Calculated properties

With PBEsol+D3(BJ), we obtain for an atomically thin sheet of BiSeBr in P63mc (1L) (remark: doubtful) an electron affinity of 4.8 eV.

Calculations on the (11-20) surface of MgCdHg2Te4 in R3m (4.6 Å film) with WC yield an electron affinity of 3.2 eV.

With HISS, we obtain for LuSeO3F(0 1 0) in P21/m (10.3 Å slab) an electron affinity of 2.1 eV.

With LDA, we obtain for the (100) surface of Cs2TeCl4Br2 in I4/mmm (11.3 Å film) an electron affinity of 4.1 eV.

Calculations on Al2GaP2Sb(0 1 0) in Cm (4.0 Å slab) with r²SCAN+SOC yield an electron affinity of 3.6 eV.

With HSE, we obtain for KGeVCl6(11-20) in P312 (6.5 Å slab) an electron affinity of 4.0 eV.

Calculations on ordered InP0.5As0.5(0 1 0) in Cm (6.3 Å slab) with r²SCAN yield an electron affinity of 4.4 eV.

With HSE12, we obtain for a (110) film of Cd2ZnSe3 (about 8 Å thick ({21-30} on the underlying hexagonal axes), with Te for the outermost Se) an electron affinity of 3.5 eV.

With LDA, we obtain for ordered Al0.5Ga0.5N(11-20) in P3m1 (4.7 Å slab) an electron affinity of 4.2 eV.

With SCAN+rVV10, we obtain for neutral V_S in a sheet of Sn2HfS2Se4 (calculated in a cell of 27 atoms) (remark: doubtful) an electron affinity of 5.3 eV.

With GGA-PBEsol, we obtain for ZnRbI3(0 0 1) in C2/m (17.5 Å slab) an electron affinity of 2.6 eV.

With HSE, we obtain for the (001) surface of Ca2NH in Fd-3m (12.5 Å film) an electron affinity of 1.2 eV.

Calculations on CaRbCl3(11-20) in R3c (3.8 Å slab) with PBEsol+D3 yield an electron affinity of 1.5 eV.

Calculations on SnIn2O5(0 0 1) in Cmcm (10.5 Å slab) with SG4 yield an electron affinity of 4.9 eV.

Calculations on a sheet of BSe in R3m (1 layer) with TASK yield an electron affinity of 2.3 eV.

With HSE12s, we obtain for the (001) surface of WSTe in F-43m (5.1 Å film) (remark: doubtful) an electron affinity of 4.6 eV.